crystal & space group & case & theory & DFT-RPBE adsorption energy E_ads of N [eV] \\
\hline
SrGaGe2 & Cmcm & (150) surface & RPBE & 0.20 \\